Simulation summary

LDA run on AlO₄Ta in #119 finished: bulk modulus B = 201 GPa
MACE-MPA-0 (machine-learned potential) run on CoGe₂Pd in #31 finished: bulk modulus B = 132 GPa
PBE run on In₃Mg in #221 finished: bulk modulus B = 36 GPa
MACE-MPA-0 (machine-learned potential) run on GePdW in #189 finished: bulk modulus B = 255 GPa
PET-OMat-S (machine-learned potential) run on Ga₃InSb₄ in #160 finished: bulk modulus B = 40 GPa
PET-MAD-S 1.6 (machine-learned potential) run on In₃PSb₂ in #156 finished: bulk modulus B = 48 GPa
PET-OMat-S (machine-learned potential) run on ZrTa3C4 in C2/m finished: bulk modulus B = 286 GPa
MACE-MPA-0+D3(BJ) (machine-learned potential) run on TlPbI3 in Pm-3m finished: bulk modulus B = 21 GPa